DFT results

a 2-atom Fe cluster on graphene, lowest heaped or upright form by r²SCAN+rVV10 => minimum Fe–Fe distance within the cluster 2.11 Å, shortest distance to a surface C atom 2.27 Å, total Bader charge of the cluster 0.37 e, net Hirshfeld spin moment of the cluster 6.2 μ_B, binding energy of the cluster to the surface, relative to the free cluster in the same frozen geometry (positive if bound) 1.11 eV